CsHg2TlTe3Se (space group P1, triclinic); hybrid DFT (HSE06) (remark: doubtful: it includes the strain energy of another functional's geometry); enthalpy of mixing ΔH_mix from the I222 end members CsHg2TlTe4 and CsHg2TlSe4: 3.383 meV atom⁻¹
CsHg2TlTe2Se2 (space group C2, monoclinic); CAM-B3LYP (remark: doubtful: it includes the strain energy of another functional's geometry); enthalpy of mixing ΔH_mix from the I222 end members CsHg2TlTe4 and CsHg2TlSe4: 5.707 meV atom⁻¹
CsHg2TlTeSe3 (space group P1, triclinic); hybrid DFT (HSE06) (remark: doubtful: it includes the strain energy of another functional's geometry); enthalpy of mixing ΔH_mix from the I222 end members CsHg2TlTe4 and CsHg2TlSe4: 4.067 meV atom⁻¹